DFT results

| crystal | system | method | remark | result |
|---|---|---|---|---|
| Hf(MeCp)2(NH2) adsorbed on Hf/N-terminated HfN(100) | - | optB88-vdW//rev-vdW-DF2 | the same calculation in rev-vdW-DF2 missed its lab check | E_f (vs. Hf(s), CH4(g), NH3(g), H2(g)) 8.03 eV |
| atomic Pt adsorbed on Si-terminated PtSi(011) (axes b < a < c) precovered with 10.1 Si per nm² | in-plane cell area 1.58 nm² | optB88-vdW//rev-vdW-DF2 | the same calculation in rev-vdW-DF2 missed its lab check on clean surfaces; the surface itself rearranges | formation energy with solid elemental Pt as reference -1.11 eV; change in adsorption energy relative to the clean surface (positive = weaker binding) -1.60 eV |
| Al(CH3)2 on Al-terminated RuAl(100) with 16.7 O atoms per nm² preadsorbed | in-plane cell area 1.07 nm² | RPBE//rev-vdW-DF2 | the same calculation in rev-vdW-DF2 missed its lab check on clean surfaces; the surface itself rearranges; the layer rearranges into a lower form than its reference; an adsorbed state may be short-lived | formation energy referenced to solid Al and gas-phase CH4 and H2 -0.92 eV |
| Ga on Hf's site near the interface of amorphous HfO2 on amorphous InGa3Zn2O8 | 5.8 Å into the amorphous HfO2 from interface 2, at a site bonded to 7 O, Fermi level at the VBM of amorphous InGa3Zn2O8, against α-Ga and hcp Hf | HSE | one site in one model; includes a wider rearrangement of the stack; a hybrid's energy for a metal is a doubtful reference; not checked against measurements | formation energy (q = -1) 7.90 eV |
| O_i near the a-HfO2/1L-MoS2 interface | 5.5 Å into the amorphous HfO2 from interface 1, bonded to 1 Hf + 1 O at charge +1, bonded to 3 Hf at charge -2, Fermi level at the VBM of monolayer MoS2, against O2 molecules | HSE06+D3(BJ) | one site in one model; not checked against measurements | formation energy (q = +1) 0.97 eV; formation energy (q = 0) 0.93 eV |
| Ni(CH2CHCH2)Cp adsorbed on Ni/Si-terminated NiSi(111) precovered with 7.8 Ni per nm² | in-plane cell area 1.16 nm² | rev-vdW-DF2 | this method missed its lab check on clean surfaces | E_f relative to CpNi(allyl)(g) -3.68 eV |
| CC(O)CCO adsorbed on the Ir(100) surface | - | rev-vdW-DF2 | this method missed its lab check | reaction energy to form it from the gases CH4, H2O and H2 5.71 eV |
| interstitial O near the interface of Al2O3 on 4H-SiC(0001) | 5.2 Å into the amorphous Al2O3 from interface 2, the C face, (000-1), of 4H-SiC against Al2O3, bonded to 2 Al at charge 0, bonded to 3 Al at charge -2, Fermi level at the VBM of 4H-SiC, against O2 molecules | r²SCAN | one site in one model; the defect moves or rebonds away from this site; not checked against measurements | formation energy (q = 0) 0.50 eV |
| Cl dopant at the O site of amorphous Ga-Zn-O with cation ratio Ga:Zn = 1:2 | in place of an O atom that was bonded to Ga at 1.86 and 1.88 Å and Zn at 1.96 Å, Fermi level at the bottom of the conduction band, with 1/2 Cl2 and 1/2 O2 as references | r²SCAN | a learned potential made the glass; not checked against measurements; one site in one model; in a larger cell the conduction band may take its electrons; includes a lasting rearrangement of the glass | defect formation energy, q = -1 3.26 eV |
| CH2 on IrSi(011) (axes b < a < c), Si termination, precovered with 7.6 Si per nm² | in-plane cell area 1.57 nm² | optB88-vdW//rev-vdW-DF2 | the same calculation in rev-vdW-DF2 missed its lab check on clean surfaces | ΔE_form (ref. CH4(g) and H2(g)) -0.24 eV; change in adsorption energy relative to the clean surface (positive = weaker binding) -1.05 eV |
| H-occupied O vacancy in amorphous In-W oxide with In:W = 5:1 | site mean, EF set to the CBM, μ values = ½E(O2) and ½E(H2) | HSE | a learned potential made the glass; not checked against measurements; single trapped electrons weren't searched, and may be lower in hybrids | defect formation energy, q = +1 3.26 eV |
| SiH2I adsorbed on the CO-precovered Si-terminated CoSi2(111) surface (3.6 CO/nm²) | in-plane cell area 1.12 nm² | rev-vdW-DF2 | this method missed its lab check on clean surfaces | reaction energy to form it from the gases SiH4, HI and H2 -1.47 eV; change in adsorption energy relative to the clean surface (positive = weaker binding) 0.33 eV |
| ZrI2 adsorbed on Al-terminated D023-ZrAl3(110) | - | rev-vdW-DF2 | this method missed its lab check | formation energy referenced to solid Zr and gas-phase HI and H2 -4.13 eV |
| H_i point defect near the interface of a-La2O3 on a-HfO2 | 1.2 Å from interface 1 in a-La2O3, bonded to 1 O for q = +1 and to 3 La for q = -1, EF at the VBM of a-La2O3, relative to H2 molecules | HISS | one site in one model; not converged with the cell's size; not checked against measurements | formation energy (q = -1) 3.27 eV |
| interstitial H near the interface of Al2O3 on Al0.25Ga0.75N(0001) | 0.9 Å into the Al0.25Ga0.75N from interface 2, the N face, (000-1), of Al0.25Ga0.75N against Al2O3, bonded to 1 N at charge +1, bonded to 2 Al at charge -1, Fermi level at the VBM of Al0.25Ga0.75N, against H2 molecules | HISS | one site in one model; not checked against measurements | formation energy (q = +1) -2.84 eV |
| AlCl3I on η2-CuAl(001), Al/Cu termination, axes chosen so that b < c < a | - | optB88-vdW//rev-vdW-DF2 | the same calculation in rev-vdW-DF2 missed its lab check; some starts fell apart, so it may be short-lived | E_f (vs. Al(s), HCl(g), HI(g), H2(g)) -7.21 eV |
| atomic H on acac-precovered Rh(211) (2.2 acac/nm²) | 1.78 nm² cell, acac: acetylacetonate | optB88-vdW//rev-vdW-DF2 | the same calculation in rev-vdW-DF2 missed its lab check on clean surfaces | E_f [reference species: H2(g)] -0.36 eV |
| CH2CC on Si/Ti-terminated Ti5Si3(0001) | - | rev-vdW-DF2 | this method missed its lab check; the program warned about an electronic state | ΔE_form (ref. CH4(g) and H2(g)) 2.48 eV |
| SiH3 on Si-terminated TaSi2(10-12) with 6.5 I atoms per nm² preadsorbed | in-plane cell area 1.53 nm² | r²SCAN+rVV10//rev-vdW-DF2 | the same calculation in rev-vdW-DF2 missed its lab check on clean surfaces; the surface itself rearranges; the layer rearranges into a higher form than its reference, and a lower one may exist; an adsorbed state may be short-lived; the search may have missed a lower arrangement of the layer | ΔE_form (ref. SiH4(g) and H2(g)) 0.55 eV; change in adsorption energy relative to the clean surface (positive = weaker binding) 1.53 eV |
| Ta((CH3)3CN) adsorbed on Al-terminated Al3Ta(110) precovered with 17.2 Al per nm² | 1.4 nm² cell | r²SCAN+rVV10//rev-vdW-DF2 | the same calculation in rev-vdW-DF2 missed its lab check on clean surfaces; the surface itself rearranges; the layer rearranges into a higher form than its reference, and a lower one may exist; an adsorbed state may be short-lived | E_f (vs. Ta(s), CH4(g), NH3(g), H2(g)) 3.99 eV; change in adsorption energy relative to the clean surface (positive = weaker binding) 0.50 eV |
| vacancy on the Ga site near the interface of SiO2 on both polar surfaces of Al0.25Ga0.75N | 3.9 Å into the Al0.25Ga0.75N from interface 2, the N face, (000-1), of Al0.25Ga0.75N against SiO2, at a site bonded to 4 N, Fermi level at the VBM of Al0.25Ga0.75N, against α-Ga | HISS | one site in one model; not converged with the cell's size; an unsure charge correction; a hybrid's energy for a metal is a doubtful reference; not checked against measurements | formation energy (q = -2) 11.79 eV; formation energy (q = -3) 14.47 eV |
| In_P near the Al2O3/In-terminated InP(001) interface | 7.8 Å into the InP from interface 2, the lower cation-terminated (001) face of InP against Al2O3, at a site bonded to 4 In, Fermi level at the VBM of InP, against tetragonal In and black P | HISS | one site in one model; a hybrid's energy for a metal is a doubtful reference; not checked against measurements | formation energy (q = +2) 1.89 eV; formation energy (q = +1) 2.30 eV; formation energy (q = 0) 3.03 eV; formation energy (q = -1) 4.15 eV; formation energy (q = -2) 5.70 eV |
| V_O near the SiO2/relaxed Si0.25Ge0.75(001) interface | in a-SiO2, 0.5 Å from interface 2, site bonded to 2 Si, EF at the Si0.25Ge0.75 VBM, referenced to molecular O2 | HSE | one site in one model; not checked against measurements | formation energy (q = 0) 4.91 eV |
| interstitial H near the interface of HfO2/SiO2 on Si(001) | 1.4 Å into the amorphous SiO2 from interface 1, the upper (001) face of Si against SiO2, bonded to 2 Si at charge +1, bonded to 1 Si at charge -1, Fermi level at the VBM of Si, against H2 molecules | HISS | one site in one model; its depth differs with its charge; not checked against measurements | formation energy (q = +1) 0.35 eV |